| Compound | Method | Remark | GB energy [J/m2] |
|---|---|---|---|
| CsCl-type NiAl (-6 6 7)/(-7 7 5) asymmetric tilt GB (θ = 12.7° about [110]) | PBEsol | not checked against measurements | 1.09 |
| (50-51) twin boundary in TaN of WC structure type | RPBE | not checked against measurements; a lower structure may exist | 2.279 |